Computed values

r²SCAN on r²SCAN+rVV10 geometries predicts that a C atom (bonded to H and 2 C, and to 2 W of the surface) of intact adsorbed RuCp2 on clean (110) surface of tungsten (coverage 0.88 × 10¹⁴ cm⁻²) (remark: partly dissociated, with a bond stretched by over 18%) has a ground-state q_Bader(C) of -0.40 e, a Bader charge on C in the core-hole state, including the charge of the hole of -1.16 e and an increase in the adsorbate's Bader electron population with the core hole (an overestimate of the charge transfer) of 0.85.
r2SCAN predicts that an O atom (bonded to 1 In and 2 Ga; 2.72 Å from the defect) at an O vacancy (charge +2; the missing O was bonded to 3 In and 1 Ga; nearest metals Ga at 2.3 Å, In at 2.3 Å, In at 2.4 Å, In at 2.7 Å and Ga at 2.9 Å) in a-InGaO (In:Ga = 1:2) (remark: not checked against measurements; a learned potential made the glass; without the cell's charged background, about 0.2 eV higher per unit of positive charge; with the core hole its sign may differ) has an initial-state contribution to the O 1s binding energy shift from the average over O atoms in the defect-free film of 0.31 eV and an initial-state O 1s core-level binding energy shift relative to the same atom in the defect-free structure of 0.09 eV.
r2SCAN gives a Si dangling bond (backed by two C and one N) with added Cl near the interface of nitrided SiO2 on 4H-SiC(11-20) (0.7 Å into the 4H-SiC from interface 1) (remark: one site in one model; shallow levels aren't counted; a lower structure may be missing; includes a wider rearrangement of the stack) a stable charge state across the 4H-SiC band gap of 0.00 e.
HSE06 predicts that Zr on Hf's site next to a vacancy of O in HfO2 (space group Pca21) (charge +1, spin 1/2, on the O site with 3 Hf at a mean 2.10 Å, about C1 symmetry) (remark: the electron may be partly the host's own) has a net spin magnetization summed over all Hf sites of 0.35 electrons, a net spin magnetization summed over all O sites of 0.37 electrons and a net spin magnetization summed over all Zr sites of 0.28 electrons.
transition-state theory on r²SCAN+rVV10 with PBEsol's prefactor predicts that isolated Sn(ads) at step B (triangular microfacet) of Rh(111) (remark: this method missed its lab check on barriers; the slab's magnetism may be an artefact) has a downhill hop rate across the step edge, per path, 25 °C of 430 s⁻¹, a downhill hop rate across the step edge, per path, 100 °C of 34000 s⁻¹, a downhill hop rate across the step edge, per path, 250 °C of 5.1e+06 s⁻¹ and a downhill hop rate across the step edge, per path, 400 °C of 8.1e+07 s⁻¹.
r²SCAN+rVV10 gives a shorted capacitor of polar (Pca21) Hf0.5Zr0.5O2 (001) on Ti-ended TiN(111) and under Pd(111) (8 cation planes thick, ordered alloy, rock-salt TiN and fcc Pd strained to fit the film, abrupt single-domain model, polarization counted from cubic fluorite, polarized toward the top interface) (remark: not checked against measurements) a mean out-of-plane polar cation–anion off-centring in the bulk material of 0.29 Å.
LAK on r²SCAN geometries gives P4̅m2 InAlP2 with S at 6.8×10²⁰ cm⁻³ on 3.12% of P sites (long-range-ordered alloy, regularly spaced neutral dopants, constrained to the pristine r2SCAN cell, no SO coupling) (remark: not checked against measurements) a free electrons per dopant of 1.
rev-vdW-DF2 with HSE06 band edges predicts that Ce on Ge's site in diamond-cubic Ge (space group Fd-3m) (with the pure elements as reservoirs) (remark: an unsure finite-size correction; not converged with the cell's size; not checked against measurements) has a defect formation energy with E_F halfway between the VBM and CBM of 1.35 eV and a favoured charge state with the Fermi energy at the middle of the band gap of -1 e.